Formula & Space group & System & Theory & Magnetic moment [Bohr magnetons per atom] \\
\hline
MnPdS2 & #166 & - & vdW-DF-C09 & 0.49 \\
Cs2NpBr6 & #225 & - & HSE & 0.33 \\
Fe3Pt4Ni2 & C2/m & (100) surface, 3.9 Å film & AM05 & 1.41 \\
elpasolite Rb2NaCuF6 & - & - & GGA-PBEsol & 0.20 \\